{"formula": "Fe2PtNi", "sg": "Cmmm", "case": "+3% biaxial strain in the (010) plane", "xc": "PBEsol", "remark": "doubtful", "ΔE vs. the undeformed cell [meV per atom]": 20.76}
{"formula": "TiSn3S2Se6", "sg": "No. 164", "xc": "HSE06", "calculated E_g^dir [eV]": 0.999}
{"formula": "intermetallic RuNi2Sn", "sg": "No. 225", "xc": "PBEsol", "DOS near E_F (about ±0.2 eV) [states/eV per atom]": 1.385, "average v_F [10⁵ m/s]": 1.518}
{"formula": "Ba6ZrSnO2 (barium zirconium tin oxide)", "sg": "No. 123", "case": "+2% [001] uniaxial strain", "xc": "PET-MAD-S 1.6 (machine-learned potential)", "atomic volume [Å3/atom]": 33.5}
{"formula": "Pb3S2Se", "sg": "I4/mmm", "case": "+1.5% uniaxial strain along [001], other dimensions held", "xc": "PET-OMAD-S (machine-learned potential)", "ΔE vs. the undeformed cell [meV per atom]": 2.289, "axial stress under uniaxial loading (tensile positive) [GPa]": 1.775}
{"formula": "Ta3VO10", "sg": "Pm", "case": "+1.6% biaxial strain in the (001) plane, other dimensions held", "xc": "PBE", "remark": "doubtful", "harmonic average of the effective mass of holes over crystal directions [m_0]": 2.678}
{"formula": "Nb2CN", "sg": "No. 227", "xc": "PET-OMat-S (machine-learned potential)", "heat of formation [eV/atom]": -0.78}
{"formula": "InAlO3 (indium aluminum oxide)", "sg": "No. 160", "case": "under biaxial strain of -3% in the (11-20) plane, other dimensions fixed", "xc": "PBEsol", "ΔE vs. the undeformed cell [meV per atom]": 30.25, "mean in-plane stress (negative in compression) [GPa]": -15.22}